Relaxed structures from a DFT study of Sc(Me-amd)Cp2 adsorbed on Al/Sc-terminated Al3Sc(111) precovered with 2.5 CH3CH(CH2)CH3 per nm²

They can include metastable forms and reference structures, such as a clean host or a free molecule. Learned potentials proposed many of the starting structures, and made any amorphous part.

A slab (Al84C34H64N2Sc29), relaxed in rev-vdW-DF2 with the first 56 atoms held:
213
Lattice="15.3199 0 0 -7.66 13.2674 0 0 0 30" pbc="T T F"
Sc 0 0 6
Al 7.66 0 6
Al 2.736 0.948 6
Al 10.396 0.948 6
Sc 5.471 1.895 6
Al 13.131 1.895 6
Al 0.547 2.843 6
Al 8.207 2.843 6
Al 3.283 3.791 6
Sc 10.943 3.791 6
Al -1.641 4.738 6
Al 6.019 4.738 6
Sc 1.094 5.686 6
Al 8.754 5.686 6
Al -3.83 6.634 6
Al 3.83 6.634 6
Al -1.094 7.581 6
Sc 6.566 7.581 6
Al 1.641 8.529 6
Al 9.301 8.529 6
Sc -3.283 9.477 6
Al 4.377 9.477 6
Al -0.547 10.424 6
Al 7.113 10.424 6
Al -5.471 11.372 6
Sc 2.189 11.372 6
Al -2.736 12.32 6
Al 4.924 12.32 6
Al 6.019 0.316 8.364
Al 13.678 0.316 8.364
Al 1.094 1.264 8.364
Sc 8.754 1.264 8.364
Al 3.83 2.211 8.364
Al 11.49 2.211 8.364
Sc -1.094 3.159 8.364
Al 6.566 3.159 8.364
Al 1.641 4.107 8.364
Al 9.301 4.107 8.364
Sc 4.377 5.054 8.364
Al 12.037 5.054 8.364
Al -0.547 6.002 8.364
Al 7.113 6.002 8.364
Al 2.189 6.95 8.364
Sc 9.848 6.95 8.364
Al -2.736 7.897 8.364
Al 4.924 7.897 8.364
Sc 0 8.845 8.364
Al 7.66 8.845 8.364
Al -4.924 9.793 8.364
Al 2.736 9.793 8.364
Al -2.189 10.74 8.364
Sc 5.471 10.74 8.364
Al 0.547 11.688 8.364
Al 8.207 11.688 8.364
Sc -4.377 12.636 8.364
Al 3.283 12.636 8.364
Al -0.559 1.56 10.716
Sc 2.154 2.532 10.735
Al 12.597 3.475 10.732
Sc 7.669 4.436 10.708
Al 10.392 5.385 10.745
Sc -2.187 6.323 10.672
Al 5.467 6.287 10.723
Al 8.237 7.245 10.729
Al 6.029 9.16 10.741
Al 1.667 12.953 10.739
Sc 12.056 0.613 10.796
Al 7.089 1.594 10.77
Al 9.831 2.487 10.759
Al 4.945 3.427 10.771
Al -0.031 4.393 10.842
Al 2.754 5.36 10.786
Al 0.535 7.24 10.776
Al -4.405 8.172 10.798
Sc 3.299 8.18 10.758
Al -1.645 9.135 10.763
Al 1.062 10.068 10.779
Sc 8.787 10.086 10.754
Al 3.823 11.025 10.758
Al -3.827 11.083 10.759
Al 6.527 11.938 10.808
Sc -1.084 11.986 10.774
Al -6.004 12.956 10.772
Al 4.363 0.629 10.858
Al 7.749 0.111 12.978
Al 3.399 3.792 12.978
Sc 10.94 3.797 13.037
Sc 6.566 7.575 13.009
Al 1.56 8.543 13.034
Al 13.183 2.052 13.093
Al 8.298 2.872 13.086
Al -1.706 4.793 13.149
Al 5.995 4.819 13.102
Al 11.504 6.573 13.134
Sc -3.379 9.464 13.111
Al 7.118 10.343 13.142
Sc 2.103 11.364 13.12
Al -5.504 11.504 13.128
Sc 7.565 13.261 13.092
Al 2.664 0.93 13.19
Sc 1.116 5.659 13.198
Al -1.109 7.602 13.221
Al 4.383 9.53 13.168
Al -2.831 12.254 13.156
Al 10.381 0.942 13.284
Al 8.775 5.721 13.253
Al 0.546 2.805 13.365
Al 3.867 6.647 13.368
Al 9.252 8.489 13.387
Al -0.634 10.418 13.397
Al 4.862 12.289 13.4
Sc 5.512 1.885 13.604
C 0.824 3.825 15.176
H 0.589 4.917 15.195
C 2.977 6.485 15.248
C -4.983 8.92 15.167
H -3.976 9.411 15.186
C 0.289 10.961 15.214
H 1.35 11.333 15.231
C 5.88 12.815 15.183
H 6.929 13.22 15.176
H 1.862 6.46 15.296
H 1.875 3.744 15.512
H -0.289 11.848 15.539
H 12.949 0.409 15.557
H 3.296 5.498 15.638
H 10.53 7.911 15.575
H 5.42 7.979 15.596
H 8.842 10.438 15.644
H 7.763 0.837 15.666
C 6.797 1.332 15.729
C 6.588 2.75 15.733
H 7.363 3.512 15.702
H -0.98 2.766 15.819
H -1.789 9.125 15.829
H 6.269 10.778 15.821
C 5.524 0.701 15.909
C 5.192 2.988 15.939
H 3.057 8.546 15.919
H 3.802 11.077 15.93
C 4.536 1.726 16.03
H 4.722 3.965 16.022
H 0.688 8.977 15.98
H -2.32 12.899 15.974
H 3.472 1.57 16.188
H 7.925 8.159 16.214
C 9.469 9.701 16.187
C -0.086 3.227 16.285
C 3.387 7.553 16.285
C 0.193 9.902 16.336
C 5.864 11.711 16.264
H 1.028 1.349 16.356
C 4.9 7.601 16.495
H -4.356 11.222 16.634
H -1.157 5.082 16.704
H 5.295 6.596 16.715
C -1.255 9.563 16.686
C 4.446 11.428 16.753
H 9.876 1.353 16.901
C 8.533 8.741 16.925
C 0.673 2.138 17.042
H 9.684 4.187 17.035
H -1.802 10.471 16.998
H 7.79 12.28 17.133
C -0.582 4.313 17.245
C -4.979 10.487 17.172
H 3.992 12.343 17.172
H 5.171 8.266 17.332
H 1.972 10.61 17.405
H 1.553 2.573 17.549
H 1.593 7.248 17.505
H 9.119 8.027 17.531
H -1.302 8.839 17.516
H 4.446 10.656 17.54
C 6.753 12.093 17.452
H 7.245 5.64 17.618
C 2.688 7.272 17.622
H 7.851 9.281 17.599
C 0.914 10.385 17.6
H 0.268 4.811 17.744
H -4.305 9.81 17.724
H 9.201 0.003 17.842
H 0.042 1.664 17.809
C 9.468 1.067 17.893
H -5.593 11.03 17.909
H 6.375 13.011 17.933
H -1.233 3.886 18.026
H 3.002 6.289 18.016
H 0.434 11.304 17.978
Sc 6.14 1.882 18.075
C 9.588 3.969 18.115
H 6.765 11.297 18.214
H 3.455 0.173 18.305
N 8.298 1.833 18.268
C 8.337 3.168 18.351
H 10.486 3.417 18.418
H 2.936 8.034 18.378
H 0.866 9.632 18.402
H 10.286 1.162 18.631
N 7.139 3.729 18.566
H 9.56 4.93 18.643
C 6.965 5.164 18.578
H 5.908 5.397 18.768
C 4.223 0.554 18.975
H -1.946 12.152 19.012
C -2.248 13.143 19.348
H 7.554 5.654 19.375
C 4.211 1.812 19.631
H 3.43 2.567 19.551
C 6.126 0.708 20.252
C 5.385 1.902 20.428
H 7.088 0.481 20.704
H 5.677 2.749 21.042

A slab (Al84C34H64N2Sc29), relaxed in rev-vdW-DF2 with the first 56 atoms held:
213
Lattice="15.3199 0 0 -7.66 13.2674 0 0 0 30" pbc="T T F"
Sc 0 0 6
Al 7.66 0 6
Al 2.736 0.948 6
Al 10.396 0.948 6
Sc 5.471 1.895 6
Al 13.131 1.895 6
Al 0.547 2.843 6
Al 8.207 2.843 6
Al 3.283 3.791 6
Sc 10.943 3.791 6
Al -1.641 4.738 6
Al 6.019 4.738 6
Sc 1.094 5.686 6
Al 8.754 5.686 6
Al -3.83 6.634 6
Al 3.83 6.634 6
Al -1.094 7.581 6
Sc 6.566 7.581 6
Al 1.641 8.529 6
Al 9.301 8.529 6
Sc -3.283 9.477 6
Al 4.377 9.477 6
Al -0.547 10.424 6
Al 7.113 10.424 6
Al -5.471 11.372 6
Sc 2.189 11.372 6
Al -2.736 12.32 6
Al 4.924 12.32 6
Al 6.019 0.316 8.364
Al 13.678 0.316 8.364
Al 1.094 1.264 8.364
Sc 8.754 1.264 8.364
Al 3.83 2.211 8.364
Al 11.49 2.211 8.364
Sc -1.094 3.159 8.364
Al 6.566 3.159 8.364
Al 1.641 4.107 8.364
Al 9.301 4.107 8.364
Sc 4.377 5.054 8.364
Al 12.037 5.054 8.364
Al -0.547 6.002 8.364
Al 7.113 6.002 8.364
Al 2.189 6.95 8.364
Sc 9.848 6.95 8.364
Al -2.736 7.897 8.364
Al 4.924 7.897 8.364
Sc 0 8.845 8.364
Al 7.66 8.845 8.364
Al -4.924 9.793 8.364
Al 2.736 9.793 8.364
Al -2.189 10.74 8.364
Sc 5.471 10.74 8.364
Al 0.547 11.688 8.364
Al 8.207 11.688 8.364
Sc -4.377 12.636 8.364
Al 3.283 12.636 8.364
Sc 7.672 4.439 10.638
Al -0.565 1.554 10.728
Al 2.73 5.369 10.709
Al 6.005 9.163 10.723
Al -3.814 11.057 10.744
Al 3.825 11.082 10.739
Sc -1.078 11.981 10.716
Al -5.989 12.971 10.748
Al 1.612 12.959 10.725
Al 4.38 0.618 10.849
Sc 11.996 0.678 10.761
Al 7.07 1.573 10.793
Sc 2.174 2.547 10.783
Al 9.804 2.495 10.792
Al 4.955 3.427 10.765
Al 12.575 3.504 10.766
Al -0.064 4.371 10.816
Al 10.362 5.374 10.764
Sc -2.223 6.344 10.759
Al 5.431 6.264 10.793
Al 0.559 7.253 10.757
Al 8.185 7.28 10.764
Al -4.439 8.173 10.809
Sc 3.313 8.201 10.791
Al -1.607 9.152 10.756
Al 1.074 10.043 10.773
Sc 8.726 10.148 10.75
Al 6.498 11.965 10.819
Al 8.167 2.853 13.01
Al 3.427 3.903 13.007
Al 6.076 4.722 13.031
Sc 2.164 11.367 13.034
Al 13.306 1.931 13.103
Sc 10.922 3.714 13.131
Sc 1.109 5.602 13.085
Al -0.957 7.582 13.121
Sc 6.479 7.571 13.105
Al 9.172 8.501 13.096
Sc -3.263 9.371 13.089
Al 4.437 9.645 13.098
Al -5.317 11.385 13.057
Sc 7.687 13.178 13.107
Al 0.07 13.264 13.123
Al 2.694 0.863 13.157
Al -1.738 4.747 13.181
Al 8.743 5.674 13.238
Al -2.713 12.213 13.171
Al 4.836 12.374 13.158
Al 1.643 8.489 13.254
Al -0.538 10.371 13.303
Al 10.341 0.913 13.393
Al 0.6 2.764 13.41
Al 3.805 6.596 13.409
Al 11.429 6.577 13.39
Al 7.09 10.381 13.407
Sc 5.462 1.851 13.631
C 10.593 1.992 15.206
H 10.941 3.061 15.226
C 0.96 3.846 15.184
H 1.092 4.962 15.161
C 4.827 7.09 15.204
H 5.837 7.58 15.21
C -3.685 7.753 15.157
H -3.546 8.87 15.157
C 7.505 11.477 15.181
H 7.567 12.597 15.206
H -5.837 10.574 15.336
H 1.948 3.487 15.532
H 9.559 2.054 15.593
H 10.608 7.652 15.559
H 3.3 8.602 15.558
H 5.02 6.098 15.654
H -1.821 6.742 15.666
H 6.551 11.295 15.713
H 12.43 0.996 15.806
C 6.313 2.783 15.837
H 7.052 3.58 15.82
C 5.338 0.684 15.946
H 7.573 0.915 15.907
C 6.588 1.379 15.885
C 4.891 2.952 15.903
H -1.082 3.734 15.905
H 4.359 3.901 15.917
H 2.915 12.552 15.894
H -0.16 1.421 16.019
H 3.231 1.442 16.045
C 4.294 1.652 15.959
C 8.683 10.93 16.025
H -2.447 12.875 16.03
H 2.406 6.352 16.237
C -2.693 7.179 16.197
C 3.927 7.911 16.16
C 11.453 1.26 16.261
C -0.062 3.583 16.312
H 11.563 5.282 16.33
H 7.84 8.928 16.261
H -5.668 12.862 16.266
H -1.633 9.055 16.539
H 5.358 9.501 16.563
C 3.123 13.235 16.734
C 0.049 2.147 16.821
C 2.981 6.988 16.927
C 8.281 9.726 16.878
C -6.004 12.019 16.891
C -3.361 6.062 17
H 0.013 5.611 17.134
C -2.155 8.277 17.121
C 4.74 8.781 17.12
H 9.823 0.195 17.233
H 1.069 1.95 17.195
H 12.274 3.076 17.165
H 9.16 9.305 17.393
H -5.13 11.63 17.439
C 11.723 2.171 17.464
C 0.138 4.569 17.469
H 2.264 7.563 17.534
H 3.76 12.699 17.455
H -0.654 1.956 17.647
H 3.55 6.328 17.606
H 11.114 6.462 17.586
H 7.543 10.018 17.643
H -6.732 12.406 17.625
H -2.654 5.59 17.698
H 5.413 8.164 17.741
H -2.984 8.755 17.672
H 6.192 5.135 17.793
H 4.078 9.351 17.793
H 10.772 2.493 17.924
H 1.155 4.471 17.888
H -1.445 7.867 17.859
H -1.25 11.321 18.007
Sc 5.602 2.02 18.129
H 12.311 1.651 18.238
H 8.348 3.571 18.228
H -0.582 4.381 18.283
H 0.108 12.421 18.322
C 6.29 4.386 18.577
C -0.874 12.102 18.697
C 7.422 3.559 18.803
N -1.752 13.249 18.767
N 3.948 1.019 19.082
C -2.996 13.166 19.247
H -3.269 11.034 19.327
H 1.888 0.546 19.353
H 2.331 2.252 19.526
C 5.307 4.057 19.542
H 4.319 4.508 19.627
C 2.673 1.227 19.729
H -0.714 11.627 19.682
C 7.142 2.732 19.924
C -3.52 11.926 19.92
H -4.605 11.962 20.059
H 7.807 1.983 20.348
C 5.836 3.037 20.377
H 2.728 1.109 20.827
H -3.046 11.801 20.908
H 5.319 2.561 21.207

A slab (Al84C34H64N2Sc29), relaxed in rev-vdW-DF2 with the first 56 atoms held:
213
Lattice="15.3199 0 0 -7.66 13.2674 0 0 0 30" pbc="T T F"
Sc 0 0 6
Al 7.66 0 6
Al 2.736 0.948 6
Al 10.396 0.948 6
Sc 5.471 1.895 6
Al 13.131 1.895 6
Al 0.547 2.843 6
Al 8.207 2.843 6
Al 3.283 3.791 6
Sc 10.943 3.791 6
Al -1.641 4.738 6
Al 6.019 4.738 6
Sc 1.094 5.686 6
Al 8.754 5.686 6
Al -3.83 6.634 6
Al 3.83 6.634 6
Al -1.094 7.581 6
Sc 6.566 7.581 6
Al 1.641 8.529 6
Al 9.301 8.529 6
Sc -3.283 9.477 6
Al 4.377 9.477 6
Al -0.547 10.424 6
Al 7.113 10.424 6
Al -5.471 11.372 6
Sc 2.189 11.372 6
Al -2.736 12.32 6
Al 4.924 12.32 6
Al 6.019 0.316 8.364
Al 13.678 0.316 8.364
Al 1.094 1.264 8.364
Sc 8.754 1.264 8.364
Al 3.83 2.211 8.364
Al 11.49 2.211 8.364
Sc -1.094 3.159 8.364
Al 6.566 3.159 8.364
Al 1.641 4.107 8.364
Al 9.301 4.107 8.364
Sc 4.377 5.054 8.364
Al 12.037 5.054 8.364
Al -0.547 6.002 8.364
Al 7.113 6.002 8.364
Al 2.189 6.95 8.364
Sc 9.848 6.95 8.364
Al -2.736 7.897 8.364
Al 4.924 7.897 8.364
Sc 0 8.845 8.364
Al 7.66 8.845 8.364
Al -4.924 9.793 8.364
Al 2.736 9.793 8.364
Al -2.189 10.74 8.364
Sc 5.471 10.74 8.364
Al 0.547 11.688 8.364
Al 8.207 11.688 8.364
Sc -4.377 12.636 8.364
Al 3.283 12.636 8.364
Sc 12.033 0.661 10.734
Al -0.558 1.557 10.721
Al 4.919 3.441 10.731
Al 2.748 5.386 10.746
Sc -2.195 6.349 10.656
Sc 3.283 8.226 10.702
Al -3.843 11.047 10.712
Al 1.627 12.954 10.726
Al 4.319 0.583 10.828
Al 7.134 1.589 10.759
Al 9.812 2.513 10.785
Sc 2.156 2.564 10.772
Al 12.598 3.486 10.788
Al -0.032 4.407 10.786
Sc 7.646 4.44 10.771
Al 10.409 5.364 10.773
Al 5.43 6.26 10.824
Al 0.537 7.29 10.77
Al 8.226 7.277 10.764
Al -4.42 8.169 10.777
Al 6.007 9.145 10.762
Al -1.609 9.166 10.756
Al 1.076 10.089 10.773
Sc 8.739 10.133 10.797
Al 3.839 11.059 10.771
Sc -1.122 12.012 10.758
Al 6.521 11.965 10.814
Al -6.022 12.975 10.753
Al -1.667 4.811 13.034
Sc -3.26 9.455 13.031
Al 7.758 0.01 13.07
Al 10.301 0.874 13.089
Sc 5.482 1.817 13.121
Al 3.457 3.828 13.095
Sc 1.109 5.612 13.092
Al 8.909 5.709 13.101
Sc 6.589 7.486 13.127
Sc 2.189 11.327 13.138
Al -5.306 11.433 13.1
Al 4.861 12.331 13.13
Sc 7.639 13.201 13.114
Al 2.632 0.963 13.178
Al 8.203 2.779 13.221
Sc 11.019 3.708 13.204
Al -3.796 6.636 13.245
Al 3.754 6.657 13.162
Al -1.072 7.564 13.225
Al 1.607 8.475 13.209
Al 9.316 8.475 13.236
Al 4.463 9.467 13.182
Al -0.562 10.351 13.174
Al 13.186 1.94 13.267
Al 0.505 2.814 13.392
Al 6.061 4.667 13.398
Al 7.134 10.351 13.414
Al -2.698 12.262 13.381
C 12.104 2.417 15.135
C 5.345 0.064 15.168
H 5.389 1.186 15.204
C 0.753 4.001 15.152
H 10.605 4.136 15.188
H 0.986 5.101 15.167
C 6.277 5.79 15.184
H 6.577 6.872 15.211
H 2.5 10.338 15.183
C 7.351 11.484 15.2
H 7.375 12.61 15.194
H 11.71 1.414 15.38
H -0.282 3.985 15.538
H -1.304 13.024 15.499
H 13.12 2.453 15.573
H 8.056 4.611 15.626
H 5.255 5.804 15.605
H 6.356 11.287 15.647
H 2.406 2.678 15.7
H -5.904 11.023 15.689
C 11.26 3.485 15.86
H 8.091 8.892 15.901
H -3.129 10.773 15.923
C 2.185 11.131 15.886
H -4.347 12.985 15.852
H -2.445 4.964 15.958
H -0.031 10.81 16.02
H 5.977 3.252 16.14
C 1.677 3.343 16.21
C 7.206 5.056 16.185
C 8.432 11.027 16.204
H 9.59 2.127 16.266
H 3.116 4.977 16.303
H 0.214 7.543 16.276
C -3.323 12.929 16.273
H 4.828 9.43 16.418
C 0.864 11.299 16.401
H 0.233 1.755 16.603
C 12.127 4.498 16.619
H 4.149 11.973 16.558
H 8.446 6.766 16.732
H 3.19 7.328 16.672
C 8.172 9.617 16.726
C 3.072 11.901 16.691
C 10.245 2.829 16.804
H -1.323 8.273 16.773
C -3.077 11.498 16.755
C 6.452 3.92 16.876
C 2.479 4.39 16.985
H 11.508 5.304 17.044
H -6.486 13.008 17.03
H 4.174 1.663 17.138
C 0.841 2.487 17.16
C 7.792 6.025 17.216
C -0.381 7.831 17.157
H -2.075 11.411 17.21
H 9.616 3.588 17.294
H 7.233 9.574 17.303
H 12.655 3.991 17.444
C 4.39 9.081 17.354
H 8.99 9.285 17.386
C -6.794 12.011 17.374
C 4.411 0.636 17.455
H 7.126 3.309 17.499
H 5.659 4.326 17.525
H 1.801 5.089 17.504
C 3.536 7.962 17.488
H -3.822 11.201 17.51
C 0.943 12.164 17.512
H 10.781 2.267 17.584
H 0.151 3.126 17.739
H 3.131 3.922 17.739
H 6.987 6.568 17.741
H -0.647 6.9 17.695
C 2.307 12.526 17.697
H 5.427 0.646 17.887
H 1.473 1.937 17.874
H 7.546 12.111 17.872
H 8.388 5.489 17.974
N 0.383 8.747 17.968
Sc 2.164 9.985 18.059
H -6.068 11.668 18.129
H 0.109 12.49 18.13
H 3.704 0.351 18.252
H 2.691 13.184 18.476
C 4.556 9.666 18.638
C 3.181 7.841 18.858
H -2.227 9.375 18.928
H 5.16 10.542 18.87
C -0.09 9.255 19.107
H 2.511 7.096 19.279
H -1.643 7.851 19.609
C -1.475 8.939 19.606
C 3.814 8.89 19.568
N 0.764 10.081 19.725
H 3.728 9.078 20.636
H -1.653 9.326 20.615
H -0.478 11.517 20.706
C 0.39 10.852 20.886
H 1.234 11.493 21.178
H 0.148 10.22 21.761

A slab (Al84C34H64N2Sc29), relaxed in rev-vdW-DF2 with the first 56 atoms held:
213
Lattice="15.3199 0 0 -7.66 13.2674 0 0 0 30" pbc="T T F"
Sc 0 0 6
Al 7.66 0 6
Al 2.736 0.948 6
Al 10.396 0.948 6
Sc 5.471 1.895 6
Al 13.131 1.895 6
Al 0.547 2.843 6
Al 8.207 2.843 6
Al 3.283 3.791 6
Sc 10.943 3.791 6
Al -1.641 4.738 6
Al 6.019 4.738 6
Sc 1.094 5.686 6
Al 8.754 5.686 6
Al -3.83 6.634 6
Al 3.83 6.634 6
Al -1.094 7.581 6
Sc 6.566 7.581 6
Al 1.641 8.529 6
Al 9.301 8.529 6
Sc -3.283 9.477 6
Al 4.377 9.477 6
Al -0.547 10.424 6
Al 7.113 10.424 6
Al -5.471 11.372 6
Sc 2.189 11.372 6
Al -2.736 12.32 6
Al 4.924 12.32 6
Al 6.019 0.316 8.364
Al 13.678 0.316 8.364
Al 1.094 1.264 8.364
Sc 8.754 1.264 8.364
Al 3.83 2.211 8.364
Al 11.49 2.211 8.364
Sc -1.094 3.159 8.364
Al 6.566 3.159 8.364
Al 1.641 4.107 8.364
Al 9.301 4.107 8.364
Sc 4.377 5.054 8.364
Al 12.037 5.054 8.364
Al -0.547 6.002 8.364
Al 7.113 6.002 8.364
Al 2.189 6.95 8.364
Sc 9.848 6.95 8.364
Al -2.736 7.897 8.364
Al 4.924 7.897 8.364
Sc 0 8.845 8.364
Al 7.66 8.845 8.364
Al -4.924 9.793 8.364
Al 2.736 9.793 8.364
Al -2.189 10.74 8.364
Sc 5.471 10.74 8.364
Al 0.547 11.688 8.364
Al 8.207 11.688 8.364
Sc -4.377 12.636 8.364
Al 3.283 12.636 8.364
Al -0.523 1.58 10.74
Al 4.939 3.477 10.742
Al 12.581 3.461 10.718
Sc 7.678 4.415 10.72
Al 2.712 5.367 10.731
Al 6.045 9.157 10.742
Al -3.811 11.052 10.73
Al 3.826 11.053 10.716
Sc -1.078 11.997 10.691
Al -6.051 12.936 10.706
Al 4.341 0.576 10.803
Sc 12.06 0.624 10.792
Al 7.13 1.561 10.777
Sc 2.228 2.514 10.757
Al 9.822 2.495 10.763
Al -0.034 4.366 10.82
Al 10.409 5.371 10.759
Sc -2.154 6.293 10.753
Al 5.42 6.263 10.811
Al 8.205 7.234 10.75
Al 0.563 7.286 10.756
Al -4.404 8.153 10.808
Sc 3.306 8.216 10.794
Al -1.633 9.155 10.754
Al 1.056 10.071 10.779
Sc 8.793 10.078 10.755
Al 6.525 11.943 10.816
Al 1.639 12.978 10.762
Sc 2.156 11.393 13.041
Al -5.474 11.557 13.041
Sc 15.234 0.003 13.102
Sc 5.378 1.873 13.095
Al 13.169 2.082 13.086
Sc 10.902 3.785 13.072
Al 3.281 3.976 13.094
Al 6.019 4.652 13.133
Sc 1.007 5.716 13.111
Al 11.486 6.56 13.147
Sc 6.488 7.563 13.097
Al -1.11 7.741 13.103
Sc -3.376 9.48 13.09
Al 4.415 9.663 13.089
Al 7.14 10.331 13.146
Al -2.716 12.25 13.127
Al 10.317 0.935 13.208
Al 0.566 2.768 13.152
Al 8.168 2.787 13.241
Al 8.739 5.738 13.221
Al 7.619 0.015 13.257
Al 1.581 8.539 13.261
Al -0.573 10.439 13.302
Al 2.667 0.968 13.383
Al -1.691 4.754 13.409
Al 3.755 6.681 13.415
Al 9.254 8.503 13.401
Al 4.862 12.349 13.397
C -5.036 9.22 15.126
H -4.047 9.759 15.098
C 3.715 1.411 15.168
H 4.764 1.811 15.172
C -0.565 5.188 15.167
H 0.488 5.579 15.186
C 4.914 7.027 15.169
H 6.014 7.256 15.166
C 5.959 12.752 15.167
H 7.02 13.12 15.185
H -5.717 10.039 15.443
H 12.331 1.197 15.54
H 3.135 2.261 15.58
H -0.454 4.175 15.599
H 4.899 6.007 15.602
H -1.983 6.795 15.583
H 3.704 8.791 15.599
H 6.042 11.744 15.615
H -3.787 12.563 15.644
H 10.823 7.271 15.902
H 1.516 0.012 16.105
C 12.827 0.398 16.133
H 8.338 7.486 16.132
H 3.406 12.369 16.143
C 3.684 0.245 16.187
C -1.377 6.062 16.158
C 4.246 8.005 16.167
H 6.639 2.602 16.314
H 12.349 4.583 16.285
C 10.392 8.215 16.294
H 8.86 1.064 16.402
C 8.832 2.151 16.442
C 7.664 2.959 16.385
H 2.508 6.711 16.4
H 5.998 9.285 16.419
C 8.064 4.319 16.469
H 7.401 5.182 16.455
H 0.169 7.559 16.512
H -0.809 1.702 16.619
C 9.951 3.012 16.561
C 9.475 4.353 16.58
H 10.988 2.703 16.67
H 10.088 5.246 16.674
H 5.786 0.373 16.755
C 2.313 0.135 16.855
C 9.017 7.913 16.888
C 4.072 12.88 16.858
C -2.339 5.185 16.957
C 3.223 7.266 17.028
C 5.283 8.718 17.039
H -2.976 8.931 16.971
C 13.751 1.095 17.138
C -0.465 6.866 17.087
C 4.793 0.388 17.234
H 8.553 8.838 17.27
H 2.089 1.044 17.439
C -3.985 8.751 17.377
H 11.114 0.277 17.482
H 4.52 12.11 17.511
H -5.387 12.537 17.536
H -1.778 4.491 17.606
H -2.998 5.792 17.599
H 5.855 7.988 17.638
H 0.195 6.194 17.662
H 3.729 6.542 17.69
H 9.094 7.2 17.724
H 2.65 7.963 17.659
H 4.798 9.422 17.735
H 14.276 0.353 17.763
H 4.689 1.338 17.785
H 13.179 1.763 17.803
H -1.055 7.46 17.804
H -4.364 9.707 17.777
H -2.903 12.831 17.965
H -3.895 8.045 18.218
H 5.657 4.436 18.34
Sc 8.585 3.246 18.676
H 1.688 12.434 18.858
H 0.031 13.063 18.909
C 6.354 4.284 19.163
H 7.529 6.191 19.178
N 9.131 1.239 19.312
C 1.018 13.138 19.388
N 10.526 2.962 19.624
C 7.345 5.204 19.598
C 10.297 1.656 19.809
H 12.639 3.196 19.806
H 5.833 2.23 19.884
H 11.67 4.678 19.909
C 6.444 3.128 19.975
H 12.291 0.919 20.163
C 11.685 3.613 20.183
H 0.907 12.777 20.427
H 3.352 12.972 20.43
C 11.269 0.765 20.537
C 8.036 4.617 20.691
C 7.481 3.334 20.921
H 8.858 5.066 21.245
H 11.717 3.558 21.289
H 11.276 1.012 21.611
H 7.813 2.617 21.669
